According to RPBE, a (001) slab of alpha-PbF2 (film 11.7 angstroms in thickness) (remark: doubtful: it includes the strain energy of another functional's geometry) has a surface energy γ of 0.1 J/m².
At the DFT (PBEsol) level, a (010) slab of C1 Si2 in C222_1, orthorhombic (film 11.0 angstroms in thickness) (remark: doubtful: the cells may differ in a second way, such as a distortion that only some of them made, so their differences needn't come from the stated change) shows an electronic DOS in a window of about ±0.2 eV centered on the Fermi energy of 0.235 states/eV per atom.
According to r2SCAN+D3(BJ), Hf1 Pt1 S2 Se2 in Pm, monoclinic has a conduction-band effective mass of 0.42 m₀.
At the SevenNet-0 (machine-learned potential) level, BaSrZr2O6 in Fm-3m shows an E_f of -3.2 eV atom⁻¹.
At the DFT (PBE) level, the (111) surface of Fe in Fm-3m (21.6 Å film) (remark: doubtful: it includes the strain energy of another functional's geometry) shows a surface energy γ of 2.8 J/m². Experiment gives Fe (δ, Im-3m) a mean surface energy of 2.22 J/m² (high temperature, near melting point).
According to PET-OMAD-S (machine-learned potential), Al3 N4 Sc1 in Pm-3m, cubic has a Debye characteristic temperature from elastic data of 1083 K.
According to DFT (PBEsol), a (110) slab of Heusler LuAu2In (film 7.4 angstroms in thickness) has a workfunction of 3.9 eV.
At the DFT (PBE) level, a N_O center (site 3 of 5) in Hf1 O5 W1 in Pm, monoclinic ((100) biaxial strain ε∥ = +2% (ordered-cell indexing), 5% N) (remark: doubtful) shows an electronic DOS in a window of about ±0.4 eV centered on the Fermi energy of 0.212 states/eV per atom.
At the rev-vdW-DF2 level, a v_Ge^{0} center in As2 Ge2 Te5 in P-3m1, trigonal (36-atom supercell, elemental reference states) (remark: doubtful) shows an energy of formation of 0.4 eV.
According to HSE06 hybrid DFT, Al3 As2 Ga1 P2 in Fmm2, orthorhombic (remark: doubtful: it includes the strain energy of another functional's geometry) has an alloy formation enthalpy from the P-4m2 parent compounds Al2PAs and Ga2PAs of 1.950 meV per atom.
According to r2SCAN meta-GGA, a v_Ge^{0} center in Ge1 Pb2 in I-4m2, tetragonal (30-atom supercell) has an electronic DOS in a window of about ±0.4 eV centered on the Fermi energy of 0.336 states/eV per atom.
At the r2SCAN meta-GGA level, S1 Se2 Zn3 in P3m1, trigonal shows a calculated largest spacing between adjacent energy levels near the Fermi level of 1.949 eV and a calculated occupied-unoccupied gap of 1.949 eV.
According to DFT-LDA, O6 Pb1 Ru1 Sr2 in C2/m, monoclinic has an electronic DOS in a window of about ±0.4 eV centered on the Fermi energy of 0.408 states/eV per atom, a spin polarisation in the vicinity of the Fermi level of -11.95 % and a largest on-site spin moment of 0.888 Bohr magnetons.
According to LDA (VWN), Al1 Ga3 H12 in R-3m, rhombohedral (remark: doubtful: it includes the strain energy of another functional's geometry) has an alloy formation enthalpy from the Fd-3m parent compounds AlH3 and GaH3 of 10.07 meV per atom.
At the DFT (PBE) level, Hf1 N2 V1 in P-6m2, hexagonal shows an electronic DOS in a window of about ±0.2 eV centered on the Fermi energy of 0.442 states/eV per atom and an average vF of 3.277 10⁵ m/s.
At the DFT (PBEsol) level, a neutral Sn vacancy (site 2 of 2) in MgCdSn2O6 in R3 (40-atom cell, from the pure elements) shows an energy of formation of 10.9 eV.
At the HSE06@PBE level, a neutral Si interstitial in GeSiN2O in Cm (30-atom cell) shows a calculated largest spacing between adjacent energy levels near the Fermi level of 2.397 eV and a calculated occupied-unoccupied gap of 2.397 eV.
At the PW91 level, Mo1 Si4 W1 in P4/mmm, tetragonal shows an electronic DOS in a window of about ±0.2 eV centered on the Fermi energy of 0.083 states/eV per atom.
At the DFT (PBE) level, Na substituting for Li in LiH in Fm-3m (1 in 27) shows a unit-cell parameter a of 4.059 Å, an average distance from the dopant site to its 6 nearest neighbors of 2.157 Å and a relative change in mean atomic volume of 2.859 %.
At the DFT (PBE) level, In2AlP2Sb in I4mm shows a unit-cell parameter a of 3.708 Å and a unit-cell parameter c of 20.67 Å.
According to DFT (PBE), a (10-10) slab of C6 Li1 in P6/mmm, hexagonal (film 14.9 angstroms in thickness) (remark: doubtful: it includes the strain energy of another functional's geometry) has a surface energy γ of 3.8 J/m².
According to DFT (PBEsol), ZnCd5W2N8 in P1 has a conduction-band effective mass of 0.73 m₀.
According to DFT (PBEsol), a (10-10) slab of hcp Ag in P6_3/mmc, hexagonal (film 7.5 angstroms in thickness) has an average nearest-neighbor distance of 2.814 Å, a slab thickness d between the centres of the outermost atoms of 5.584 Å and a separation of the closest pair of atoms of 2.807 Å.
According to r2SCAN+D3(BJ), a v_Mo^{0} center (site 2 of 2) in Mo2 Nb1 Se8 W1 in Pmm2, orthorhombic (24-atom supercell) has an electronic DOS in a window of about ±0.4 eV centered on the Fermi energy of 0.586 states/eV per atom.